Crystal & Space group & System & Functional & Calculated band gap Eg [eV] & experiment \\
\hline
Cs₂NaP₇ (cesium sodium phosphide) & P1 & - & HSEsol & 2.6 & - \\
LuOF (lutetium oxide fluoride) & P2₁/c & - & r2SCAN+D4 & 5.2 & - \\
K₂Na₂PdH₄ (potassium sodium palladium hydride) & I4mm & - & DD-r2SCANH with spin-orbit coupling & 1.4 & - \\
Ba2MnTcO6 & P-3m1 & - & DFT (r2SCAN) & 1.1 & - \\
YOCl & R-3m & - & hybrid DFT (HSE06) & 5.8 & - \\
Cs₂MgGeF₆ & Fm3̄m & - & r2SCAN+rVV10 & 5.2 & - \\
LaBiCo₂O₆ (lanthanum bismuth cobalt oxide) & P4mm & - & DFT (r2SCAN) & 0.6 & - \\
Na2YbHfF8 & I-4 & - & hybrid DFT (HSE06) & 2.5 & - \\
Li₂HfO₃ (lithium metahafnate) & C2/c & - & DFT (r2SCAN) & 4.9 & - \\
Heusler Fe₂TiSn & Fm3̄m & no spin & DFT (r2SCAN) & 0.4 & - \\
KInI₂ (potassium indium iodide) & R3̄m & - & hybrid DFT (HSE06) & 3.2 & - \\
NbS₄ (niobium sulfide) & C2/m & - & HSEsol & 1.7 & - \\
Li₃Ni₂RuO₆ (lithium nickel ruthenium oxide) & C2 & - & PBE0 & 3.2 & - \\
VIrGe (vanadium iridium germanide) & F4̄3m & - & DFT (r2SCAN) & 0.6 & - \\
RbCoCl3 & Pm-3m & - & r2SCAN+U+rVV10 & 3.2 & - \\
AgInTe₂ (silver indium ditelluride) & R3̄m & - & hybrid DFT (HSE06) & 0.0 & AgInTe2 (chalcopyrite, I-42d): band gap 0.96 eV \\